First-principles data

gas-phase dissociative electron attachment e⁻ + Ru(allyl)2 → Ru(allyl)⁻ + allyl by CCSD(T)//ωB97X-D3(BJ) (remark: not checked against measurements; a ground state's spin is unsure; lacks the spin-orbit correction) → thermodynamic energy threshold E_thr at 0 K 2.92 eV